{"compound": "VMo3", "space_group": "Immm, #71", "method": "r2SCAN meta-GGA", "theoretical band gap [eV]": 0.00}
{"compound": "Nb2VB6", "space_group": "R-3m, #166", "method": "rSCAN", "theoretical band gap [eV]": 0.00}
{"compound": "Hf4Ta4MnRu7", "space_group": "P-43m", "method": "r2SCAN meta-GGA", "theoretical band gap [eV]": 0.00}
{"compound": "Mg3La3PdAu2", "space_group": "P-62m, #189", "method": "HISS", "theoretical band gap [eV]": 0.00}
{"compound": "Pd5Au2Sb", "space_group": "I4/mmm, #139", "system": "(100) surface plane, d_slab = 10.2 Å", "method": "v2-sregTM", "theoretical band gap [eV]": 0.00}
{"compound": "FrNa2AsS4", "space_group": "I-42m, #121", "system": "(100) surface plane, d_slab = 14.4 Å", "method": "HISS", "theoretical band gap [eV]": 3.64}
{"compound": "CsCdInP2", "space_group": "C2/m, #12", "system": "(100) surface plane, d_slab = 6.8 Å", "method": "HSE06 hybrid DFT", "theoretical band gap [eV]": 1.53}
{"compound": "In2PBi", "space_group": "I-42d, #122", "system": "(110) surface plane, d_slab = 4.5 Å", "method": "GW (G₀W₀@r²SCAN)", "theoretical band gap [eV]": 2.53}